Calculated properties

CaTiO3 (perovskite, 8 f.u. cell, 1 Bi in place of Ca, 1 Sc in place of Ti), one quasi-random cell, stress-free, space group P1, pseudocubic axes a ≤ b ≤ c | r²SCAN+rVV10 (remark: not checked against measurements; the perovskite cell's tilts and polarity may come from its cation order) | avg. ∠M–X–M (X = anion linking MX₆ octahedra): 153.0 ° | maximum deviation of the cell angles from 90°: 1.2 °